First-principles data

We ran HSE06 on the (10-10) facet of Co-Zn compound Co3Zn (R-3m, rhombohedral) (6.5 Å film) and found that its magnetic moment per atom is 1.4 μB/atom. When a (10-10)-oriented slab of Mo-Zn compound Mo2Zn (about 12 Å thick ({211} on the underlying cubic axes), with Nb for the outermost Mo) is calculated with r2SCAN, the magnetic moment per atom is 0.1 μB/atom. We ran r2SCAN on the (100) facet of Mn-Fe-Co compound Mn2FeCo (I-4m2, tetragonal) (6.9 Å film) and found that its magnetic moment per atom is 2.6 μB/atom. We ran r2SCAN on TmAl3 (Pm-3m) and found that its magnetic moment per atom is 0.4 μB/atom.